crystal; space group; case; theory; remark; ΔEf [eV]
MnAu₇; I4/mmm; neutral v_Mn, Au-rich case, periodic cell with 32 atoms; PBEsol; -; 0.44
Ti4MoSi3; Cmmm; neutral Si-on-Mo antisite, 32-atom cell, from the pure elements; HSE06; doubtful: it includes the strain energy of another functional's geometry; 0.77
TiMo3S5Se3; Cm; neutral S vacancy (site 4 of 5), 24-atom cell, from the pure elements; r²SCAN+D3(BJ); -; 3.57
Hf₂FePtSb₂; I-42d; neutral Hf_Fe, 24-atom supercell, elemental reference states; PBEsol; -; 5.13
Ca₂PtSi; R3m; neutral Si_Pt, 28-atom supercell, elemental reference states; HSE06; doubtful: it includes the strain energy of another functional's geometry; 1.50
Pb₆S₂SeTe₃; C2/m; neutral v_S, 36-atom supercell, elemental reference states; PBEsol; -; 2.15
InSb₃SeTe₅; R3m; neutral Se_Sb (site 3 of 3), 40-atom supercell, elemental reference states; rev-vdW-DF2; doubtful: it includes the strain energy of another functional's geometry; 1.00
Mg₄Bi₃; I-43d; neutral v_Bi, Bi-rich case, periodic cell with 28 atoms; HSE06; doubtful: it includes the strain energy of another functional's geometry; 0.03
KMnSbI₆; P312; neutral Sb_I, 27-atom supercell, elemental reference states; r2SCAN; doubtful: it includes the strain energy of another functional's geometry; 2.85
ordered Zr₀.₅Ti₀.₅Te₂; P2/m; neutral v_Te (next to 2 Ti and 1 Zr), 24-atom supercell, elemental reference states; r²SCAN+D3(BJ); -; 2.18
LaYP₂; P4/mmm; neutral v_P (next to 4 La and 2 Y), 32-atom supercell, elemental reference states; LDA; doubtful: it includes the strain energy of another functional's geometry; 3.09
Y2CS; R-3m; neutral Y vacancy, 28-atom cell, from the pure elements; HSE06; doubtful: it includes the strain energy of another functional's geometry; 8.23
Ta₂O₅; Cmmm; neutral v_Ta, Ta-rich case, periodic cell with 28 atoms; r2SCAN; -; 14.55
MnAu9Ag2; P4/mmm; neutral Mn-on-Au antisite (site 3 of 4), 24-atom cell, from the pure elements; PBEsol; not the ground state; 0.16
ZrNbGa; P4/nmm; neutral Nb_Zr, 24-atom supercell, elemental reference states; vdW-DF3-opt2; doubtful: it includes the strain energy of another functional's geometry; 0.74
Zr₃CoPtNiAl₃; P3; neutral Al_Zr, 27-atom supercell, elemental reference states; r2SCAN; -; 1.08
Zr₂MoB₆; P6/mmm; neutral Bᵢ, 27-atom supercell, elemental reference states; SCAN+rVV10; doubtful: it includes the strain energy of another functional's geometry; 4.20
Hf3ZrC4; P4/mmm; neutral H interstitial, 32-atom cell, from the pure elements; r2SCAN; -; 0.78
NbPd6Cu; P4/mmm; neutral Cu-on-Pd antisite (next to 4 Cu and 8 Pd), 32-atom cell, from the pure elements; PBEsol; -; 0.06
La2Ni2GeSi; P4mm; neutral Ni vacancy, 24-atom cell, from the pure elements; r2SCAN; -; 1.30
NbWS₃Se; -; neutral Se_S (site 2 of 3) in a sheet, 36-atom supercell, elemental reference states; PET-MAD-S 1.6 (machine-learned potential); -; 0.41
ZrTa3C4; Pmmm; neutral Ta vacancy (site 2 of 2), 32-atom cell, from the pure elements; r²SCAN+SOC; doubtful; 4.81
CdGa₂O₄; P-42m; neutral Hᵢ, 28-atom supercell, elemental reference states; PBEsol; doubtful; -0.14
Ta₂NbW₄; Cm; neutral W_Ta (14-fold site), 28-atom supercell, elemental reference states; PBEsol; -; -0.15